Computed values

[rVV10] tetragonal Ba4Cl3FAt4 (I-42m): hole mass (harmonic mean over directions) = 0.772 m_e, shear modulus (Hill average) = 11.48 GPa, Young's modulus (Hill average) = 30.45 GPa, elastic constant C11 = 47.99 GPa, elastic constant C12 = 15.29 GPa
[GGA-PBEsol] AuPd2 (I4/mmm): elastic constant C13 = 178.7 GPa, elastic constant C33 = 221.3 GPa, elastic constant C44 = 79.44 GPa, Poisson's ratio (Hill average) = 0.389, longitudinal speed of sound in a polycrystal = 4.164 km/s, transverse speed of sound in a polycrystal = 1.774 km/s
[rev-vdW-DF2] orthorhombic Ba2Ir2RhAuB4 (C222): volume = 17.5 Å³/atom
[r²SCAN] monoclinic Ba4S3O (C2/m): mean electron mass = 0.60 m_e
[r²SCAN] tetragonal Zr3Pt3Ge2C (I-4m2): hole mass (harmonic mean over directions) = 0.286 m_e
[vdW-DF3-opt1] Hg3S2Se (Imm2): energy of formation = -0.21 eV/atom
[GAM] hexagonal lanthanum aluminium oxide (P63/mmc): calculated band gap = 3.63 eV; vs observed: LaAlO3 (perovskite, R-3c): band gap 5.6 eV
[MACE-MPA-0 (machine-learned potential)] CoPtCu10 (C2/m), at 3 GPa (remark: without LO-TO splitting): top optical phonon = 252 cm-1
[PET-OMAD-S+D3(BJ) (machine-learned potential)] orthorhombic SrYAuSTe2 (Cmcm): energy of formation = -1.39 eV/atom
[r²SCAN] trigonal Zr4V2C3 (P31m), with the lattice vectors of Nb4V2C3: mean distance to the nearest neighbour = 2.081 Å, mean distance from the Zr site to its 3 nearest neighbours = 2.236 Å
[BEEF-vdW] orthorhombic YCuSnSe3 (Ama2): mean electron mass = 0.56 m_e
[MACE-MPA-0 (machine-learned potential)] rhombohedral BAl3Sb4 (R3m): volume = 27.1 Å³/atom